First-principles data

* Cs₄CoO₂I₂ [Immm]: r2SCAN+rVV10 E_f -1.47 eV atom⁻¹
* NaCo₄Se₄ [Cmmm]: r2SCAN max. atomic moment 2.11 μB, net magnetization 0.00 T, Fermi-level spin polarization magnitude 0.0 %, energy by which FM order is favored over the best competing order -18 meV per magnetic atom
* LuOsB₂ [Pnma]: r2SCAN E_f -0.69 eV atom⁻¹
* MnScO₄ [I4₁/a]: r2SCAN E_f -2.46 eV atom⁻¹